{"formula": "ScSe2", "sg": "P-1", "xc": "r2SCAN+rVV10", "calculated minimum direct band gap [eV]": 1.74}
{"formula": "Rb2OsI2Br4", "sg": "Fmmm", "xc": "HSE06", "calculated minimum direct band gap [eV]": 1.36}
{"formula": "RbAg2HfF8", "sg": "C2/m", "xc": "HSE06", "calculated minimum direct band gap [eV]": 0.95, "calculated band-gap energy (incl. SOC) [eV]": 0.94}
{"formula": "Na3PuBr7", "sg": "Cm", "xc": "r2SCAN+U", "calculated minimum direct band gap [eV]": 0.89, "calculated band-gap energy (incl. SOC) [eV]": 1.03}
{"formula": "CsYMgCl6", "sg": "P312", "xc": "HSE06", "calculated minimum direct band gap [eV]": 6.72, "calculated band-gap energy (incl. SOC) [eV]": 6.67}
{"formula": "RbTmGeTe3", "sg": "P2_1/m", "xc": "HSE06", "remark": "4f levels left out", "calculated minimum direct band gap [eV]": 1.28}
{"formula": "K2Li2HfS4", "sg": "C2/m", "xc": "HSE06", "calculated minimum direct band gap [eV]": 2.42, "calculated band-gap energy (incl. SOC) [eV]": 2.42, "calculated min. direct gap (incl. SOC) [eV]": 2.42}
{"formula": "Cs2Co2PaO6", "sg": "P2_1/m", "xc": "HSE06", "calculated minimum direct band gap [eV]": 2.89, "calculated band-gap energy (incl. SOC) [eV]": 2.38}